Simulation summary

Q: What does ωB97X-D3(BJ) give for the gas-phase oxidative addition Cu(hfac) + CH3OH → CuH(CH3O)(hfac) (hfac: hexafluoroacetylacetonate)?
A: The Hirshfeld charge on the Cu in the first reactant is 0.47 e, the O-H distance (reacting bond in the second reactant) is 0.96 Å, the O-H Mayer bond order (reacting bond in the second reactant) is 0.98 and the Hirshfeld charge on the O in the second reactant is -0.26 e.